Crystal; Space group; Theory; Result
Cs2BaZn2S4; C2/m; HSE06; average bond length from Zn to its 4 closest atoms 2.423 Å
ordered Zn0.75Cd0.25S0.25Se0.5Te0.25; Ima2; HSE06; average bond length from Zn to its 4 closest atoms 2.504 Å
ordered Zn0.75Cd0.25SiAs2; C2; HSE06; "average bond length from Zn to its 4 closest atoms 2.483 Å; average bond length from Cd to its 4 closest atoms 2.596 Å"
ordered Cu2Zn0.5Hg0.5GeSe3Te; Amm2; r²SCAN; average bond length from Zn to its 4 closest atoms 2.555 Å
ordered Cu2Zn0.5Cd0.5GeS2Te2; P1; r²SCAN; average bond length from Zn to its 4 closest atoms 2.540 Å
Cd4Zn2Se5Te; Cm; HSE06; average bond length from Zn to its 4 closest atoms 2.554 Å
ordered Cd0.2Hg0.2Mg0.5Zn0.1Se; Pm; PBEsol; "average bond length from Zn to its 4 closest atoms 2.496 Å; average bond length from Mg to its 4 closest atoms 2.578 Å"
Zn3HgSSe3; Pm; PBEsol; average bond length from Zn to its 4 closest atoms 2.430 Å